First-principles data

Calculations on a neutral vacant Ag site (Va(Ag)) (6-fold site) in LaAg5 (F-43m) (24 atoms/cell) with r2SCAN yield an average nearest-neighbor outward relaxation at the defect site of -0.071 Å and a maximum atomic displacement in the host lattice of 0.102 Å.
With MS-PBEl, we obtain for the (11-20) surface of MgHg3SeTe3 (R3m) (thickness t = 11.3 Å) (remark: doubtful: it includes the strain energy of another functional's geometry) a surface energy per unit area of 0.12 J m-2.
Calculations on the (110) surface of Mg3Sc4Hf (P4/mmm) (thickness t = 6.8 Å) with optB88-vdW yield a workfunction of 3.40 eV.
Calculations on Mg3LaAl8 (P3m1) with LDA yield a formation energy from the elements of -0.15 eV per atom.
Calculations on an Ir dopant on a Mg site (Ir(Mg)) in akimotoite (magnesium metasilicate) (R-3) (on 1 of 14 sublattice sites) with HSE06 (remark: doubtful: differences from other cells or methods may come from unequal k-meshes, smearings or other settings) yield a maximum atom-resolved spin moment of 0.756 Bohr magnetons.
Calculations on the (110) surface of SrMgLaIn (P4mm) (thickness t = 5.6 Å) with r2SCAN+SOC yield a density of states N(E) averaged over approximately E_F ± 0.2 eV of 1.049 states/eV per atom.
With vdW-DF3-opt1, we obtain for Ta2Ru3Si2 (R3m) a calculated widest band gap in the vicinity of the Fermi level of 0.282 eV and a calculated ε(lowest unoccupied) − ε(highest occupied) of 0.282 eV.
With r2SCAN, we obtain for a Sn dopant on an Al site (Sn(Al)) (next to 4 As) in In2AlPAs2 (P1) (on 1 of 4 sublattice sites) an a-axis lattice constant of 4.245 Å, a b of 7.238 Å, a c of 11.08 Å, an average bond length at the dopant site (4 nearest neighbors) of 2.663 Å and a change in cell volume per atom of 2.882 %.
With HSE06, we obtain for a thin (001)-oriented layer of TlCO2H (thickness ≈ 9 Å, S substituted for the outermost O) an electron affinity of 3.32 eV.
Calculations on SrMgAlSn2 (I-4m2) with r2SCAN yield a density of states N(E) averaged over approximately E_F ± 0.4 eV of 0.346 states/eV per atom.
Calculations on an In dopant on a Ru site (In(Ru)) in Ru2B3 (P63/mmc) (on 1 of 16 sublattice sites) with HSE06 yield a density of states N(E) averaged over approximately E_F ± 0.4 eV of 0.138 states/eV per atom.
With vdW-DF3-opt2, we obtain for a thin (100)-oriented layer of SrTeO4 (strontium tellurate) (thickness ≈ 8 Å, Se substituted for the outermost O) a valence band maximum below the vacuum level of 6.02 eV.
With HSE12s, we obtain for the (11-20) surface of KCuTe (P63/mmc) (thickness t = 8.8 Å) a calculated energy band gap of 2.57 eV.
Calculations on AlB2N2P (P3m1) with HSE06 (remark: doubtful: the k-mesh, or the interpolation on it, may be too coarse) yield a density of states N(E) averaged over approximately E_F ± 0.4 eV of 0.052 states/eV per atom.
With AM05, we obtain for the (001) surface of HfNb2Sb (Cmcm) (thickness t = 3.6 Å) a workfunction of 3.27 eV.
With HSE06, we obtain for Mo2GaC MAX phase a density of states N(E) averaged over approximately E_F ± 0.2 eV of 0.444 states/eV per atom.